First-principles data

| Formula | Symmetry | Method | Lattice parameter a [angstrom] | Lattice constant c [angstrom] | Calculated density [g/cc] | avg. NN distance r_NN [angstrom] |
|---|---|---|---|---|---|---|
| KLaZr₂O₆ | P4/mmm | GGA-PBEsol | 4.089 | 8.298 | 5.463 | 2.214 |